DFT results

Within LDA, a lead-for-indium substitution (PbIn) in CaIn₂ [Cmcm, orthorhombic] (biaxial ε∥ = +1% on (101̄0), 25% Pb) is found to have a density of states within about 0.4 eV of the Fermi level of 0.410 states/eV per atom.
Within WC, a substitutional hafnium impurity (HfTi) (11-fold site) in omega-Ti (11.1% Hf-doped) is found to have a density of states within about 0.4 eV of the Fermi level of 1.152 states/eV per atom.
bcc Rb was studied in PBE, where its density of states within about 0.4 eV of the Fermi level equals 0.910 states/eV per atom.
A neutral gold monovacancy (VAu) in Au₂InGa₂ [P6₃/mmc, hexagonal] (calculated in a cell of 30 atoms) was studied in PBE, where its density of states within about 0.4 eV of the Fermi level equals 0.408 states/eV per atom.
A hafnium-for-tantalum substitution (Hf_Ta) (6-fold site) in Ta₂VN₃ [P6̄, hexagonal] (8.33% Hf-doped) was studied in r²SCAN+rVV10, where its density of states within about 0.4 eV of the Fermi level equals 0.173 states/eV per atom.
Within optB88-vdW, a phosphorus-for-tellurium substitution (PTe) (3-fold site) in In₃Te₄ [R3̄m, rhombohedral] (substitution level 1/16) (remark: doubtful: the average over energy may be far from the value at the Fermi level itself, and can even change the other way) is found to have a density of states within about 0.4 eV of the Fermi level of 0.257 states/eV per atom.
A neutral Al-on-V antisite in V2AlC MAX phase [P63/mmc] (32-atom cell) was studied in PBEsol, where its density of states within about 0.4 eV of the Fermi level equals 0.514 states/eV per atom.
Within PBE, W₅Ge₄Si₆ [P1, triclinic] is found to have a density of states within about 0.4 eV of the Fermi level of 0.185 states/eV per atom.
A neutral zirconium monovacancy (VZr) in ZrSnSe₄ [C2/m, monoclinic] (calculated in a cell of 36 atoms) was studied in PBE+D3(BJ), where its density of states within about 0.4 eV of the Fermi level equals 0.451 states/eV per atom.
Sn₂PbSiGe₄ [Pm, monoclinic] was studied in LDA, where its density of states within about 0.4 eV of the Fermi level equals 0.092 states/eV per atom, its highest zone-centre vibration of the computed cell equals 353.6 cm⁻¹ and its energy of mixing from SnSiGe2 and SnPbGe2 in the Pm structure equals 24.85 meV/atom.
C substituting for N in ZrAlN2 [P-3m1] (25% C) was studied in PBEsol, where its density of states within about 0.4 eV of the Fermi level equals 0.216 states/eV per atom.
Within PBEsol, Fe3AlH [Pm-3m] is found to have a density of states within about 0.4 eV of the Fermi level of 0.770 states/eV per atom, a spin polarisation near the Fermi level of -63.75 % and a largest spin moment on one atom of 2.062 μB.
Within PBEsol, a neutral titanium antisite on the tungsten site (TiW) in TiW [Pm3̄m, cubic] (calculated in a cell of 32 atoms) is found to have a density of states within about 0.4 eV of the Fermi level of 1.453 states/eV per atom.
A silicon-for-aluminum substitution (SiAl) (next to 4 Ag and 8 Al) in AgAl₃ [P4/mmm, tetragonal] (biaxial ε∥ = -1% on (001), 4.17% Si) was studied in RPBE+D3, where its density of states within about 0.4 eV of the Fermi level equals 0.308 states/eV per atom.
Within PBE, LuSc₇Te [P6̄, hexagonal] is found to have a density of states within about 0.4 eV of the Fermi level of 1.185 states/eV per atom, a highest zone-centre vibration of the computed cell of 235.3 cm⁻¹ and an energy of mixing from Lu8Te and Sc8Te in the P-62m structure of 10.65 meV/atom.
Within LDA, a chlorine-for-carbon substitution (ClC) in Zr₂CS MAX phase [P6₃/mmc, hexagonal] (substitution level 1/8) is found to have a density of states within about 0.4 eV of the Fermi level of 0.355 states/eV per atom.